First-principles data

| formula | system | method | remark | result |
|---|---|---|---|---|
| non-crystalline GeS$_2$ | reaction Ge-S + HBr → Ge-Br + H-S of one molecule with one Ge-S bond, a single typical 2.27 Å bond between the attacked Ge (bound to 4 S) and the leaving S (bound to 2 Ge, bond angle 82°) | transition-state theory on r2SCAN+rVV10 | not checked against measurements; a learned potential made the glass; rough, as the saddle's unstable mode wasn't resolved; no tunnelling or back reaction | log10 of the pre-exponential factor in s⁻¹ at 900 °C, including the zero-point contribution 12.4 |
| non-crystalline Hf$_2$Si$_2$O$_5$N$_2$ | reaction Si-O + H2 → Si-H + H-O of one molecule with one Si-O bond, a single Si–O bond of 1.61 Å picked for a low-lying TS, where the attacked Si has 3 O and 1 N neighbours and the leaving O has 1 Si and 1 Hf, inclined at 97° to the bond | transition-state theory on r2SCAN+rVV10 | not checked against measurements; a learned potential made the glass; other bonds change too; includes the molecule's move from another atom, where it may react more easily; the attacked bond doesn't fully break; a higher saddle may lie on the way; no tunnelling or back reaction | log10 of the pre-exponential factor in s⁻¹ at 25 °C, including the zero-point contribution 14.2; log10 of the pre-exponential factor in s⁻¹ at 400 °C, including the zero-point contribution 13.7; log10 of the pre-exponential factor in s⁻¹ at 900 °C, including the zero-point contribution 13.5 |
| SiOCN glass (H atomic fraction 11%, model stoichiometry Si$_{40}$O$_{40}$N$_{18}$C$_{10}$H$_{14}$) | reaction Si-C + H2S → Si-SH + H-C of one molecule with one Si-C bond, single reactive Si–C bond (2.03 Å, chosen for low TS energy), attacked Si coordinated to 1 O, 1 N and 2 C, leaving C coordinated to 4 Si, making 99°, 115° and 116° with the bond | transition-state theory on r2SCAN+rVV10 | not checked against measurements; the glass is a bond-switching model; the highest of 2 saddles; no tunnelling or back reaction | log10 of the pre-exponential factor in s⁻¹ at 900 °C, including the zero-point contribution 12.0 |
| methyl-terminated OSG (SiCOH) with Me/Si ≈ 0.33 (Si$_{30}$C$_{10}$O$_{55}$H$_{30}$ cell) | reaction Si-CH3 + H2S → Si-SH + CH4 of one molecule with one Si-CH3 bond, one site picked for a low-lying TS, d(Si–C) = 1.84 Å, attacked Si bound to 3 O + 1 C, leaving C to 3 H + 1 Si, ∠Si–C–X = 111°, 111°, 111° | transition-state theory on r2SCAN+rVV10 | not checked against measurements; the glass is a bond-switching model; no tunnelling or back reaction | log10 of the pre-exponential factor in s⁻¹ at 25 °C, including the zero-point contribution 12.3; decadic logarithm of the rate coefficient in s⁻¹ for a molecule in the site neighbouring the bond at 400 °C -6.6; log₁₀ of the pseudo-first-order rate constant per bond in s⁻¹, in equilibrium with gas at 1 bar and 400 °C -10.5; log10 of the pre-exponential factor in s⁻¹ at 400 °C, including the zero-point contribution 11.8; decadic logarithm of the rate coefficient in s⁻¹ for a molecule in the site neighbouring the bond at 900 °C 1.1; log₁₀ of the pseudo-first-order rate constant per bond in s⁻¹, in equilibrium with gas at 1 bar and 900 °C -3.6 |
| P-doped silica glass (PSG, atomic P/Si = 1/8, Si$_{32}$P$_4$O$_{74}$ supercell) | reaction Si-O + H2S → Si-SH + H-O of one molecule with one Si-O bond, a single typical 1.61 Å bond between the attacked Si (bound to 4 O) and the leaving O (bound to 2 Si, bond angle 158°) | transition-state theory on r2SCAN+rVV10 | not checked against measurements; the glass is a bond-switching model; no tunnelling or back reaction | log10 of the pre-exponential factor in s⁻¹ at 25 °C, including the zero-point contribution 12.0; decadic logarithm of the rate coefficient in s⁻¹ for a molecule in the site neighbouring the bond at 400 °C -7.4; log₁₀ of the pseudo-first-order rate constant per bond in s⁻¹, in equilibrium with gas at 1 bar and 400 °C -13.7; log10 of the pre-exponential factor in s⁻¹ at 400 °C, including the zero-point contribution 11.8; decadic logarithm of the rate coefficient in s⁻¹ for a molecule in the site neighbouring the bond at 900 °C 0.7; log₁₀ of the pseudo-first-order rate constant per bond in s⁻¹, in equilibrium with gas at 1 bar and 900 °C -5.8 |
| amorphous Si$_{40}$O$_{70}$ (SiOₓ, x = 1.75) | reaction Si-O + H2 → Si-H + H-O of one molecule with one Si-O bond, a single typical 1.61 Å bond between the attacked Si (bound to 4 O) and the leaving O (bound to 2 Si, bond angle 123°) | transition-state theory on r2SCAN+rVV10 | not checked against measurements; the glass is a bond-switching model; the highest of 2 saddles; no tunnelling or back reaction | log10 of the pre-exponential factor in s⁻¹ at 25 °C, including the zero-point contribution 9.4; decadic logarithm of the rate coefficient in s⁻¹ for a molecule in the site neighbouring the bond at 400 °C -11.7; log₁₀ of the pseudo-first-order rate constant per bond in s⁻¹, in equilibrium with gas at 1 bar and 400 °C -14.5; log10 of the pre-exponential factor in s⁻¹ at 400 °C, including the zero-point contribution 9.5; decadic logarithm of the rate coefficient in s⁻¹ for a molecule in the site neighbouring the bond at 900 °C -2.8; log₁₀ of the pseudo-first-order rate constant per bond in s⁻¹, in equilibrium with gas at 1 bar and 900 °C -5.6 |
| hydrogenated amorphous SiC with 42 atomic percent hydrogen (simulated as Si$_{40}$C$_{44}$H$_{60}$) | reaction Si-Si + HBr → Si-Br + H-Si of one molecule with one Si-Si bond, single representative site, bond length 2.31 Å, nearest neighbors 1 H, 2 C and 1 Si for the attacked Si and 2 C and 2 Si for the leaving Si, whose other bonds lie at 103°, 113° and 114° to the breaking bond | transition-state theory on r2SCAN+rVV10 | not checked against measurements; the glass is a bond-switching model; other bonds change too; the highest of 2 saddles; no tunnelling or back reaction | log10 of the pre-exponential factor in s⁻¹ at 25 °C, including the zero-point contribution 13.7; decadic logarithm of the rate coefficient in s⁻¹ for a molecule in the site neighbouring the bond at 400 °C 3.0; log₁₀ of the pseudo-first-order rate constant per bond in s⁻¹, in equilibrium with gas at 1 bar and 400 °C -7.9; log10 of the pre-exponential factor in s⁻¹ at 400 °C, including the zero-point contribution 13.3; decadic logarithm of the rate coefficient in s⁻¹ for a molecule in the site neighbouring the bond at 900 °C 7.2; log₁₀ of the pseudo-first-order rate constant per bond in s⁻¹, in equilibrium with gas at 1 bar and 900 °C -2.1 |
| amorphous La2Si2O7 | reaction Si-O + NH3 → Si-NH2 + H-O of one molecule with one Si-O bond, at one 1.62 Å bond picked for a low transition state, with the attacked Si bonded to 4 O, and the leaving O to 1 Si and 2 La at angles of 85° and 125° to the bond | transition-state theory on r2SCAN+rVV10 | not checked against measurements; a learned potential made the glass; other bonds change too; the highest of 3 saddles; includes the molecule's move from another atom, where it may react more easily; a higher saddle may lie on the way; no tunnelling or back reaction | log10 of the pre-exponential factor in s⁻¹ at 25 °C, including the zero-point contribution 13.6; log10 of the pre-exponential factor in s⁻¹ at 400 °C, including the zero-point contribution 13.1; log10 of the pre-exponential factor in s⁻¹ at 900 °C, including the zero-point contribution 13.0 |